Computed values

According to r2SCAN+rVV10, Bi2ZnF12 in P-1 has an electron effective mass at 9° from the normal to the ac plane of 0.79 m₀, an electron m* at 10° relative to [10−1] of 0.84 m₀ and an effective electron mass at 24° to the a direction of 0.87 m₀.